Calculated properties

| Formula | Symmetry | Theory | Lowest zone-centre optic mode frequency (negative when imaginary) [1/cm] |
|---|---|---|---|
| SrPdP | I41md | LDA | 106.0 |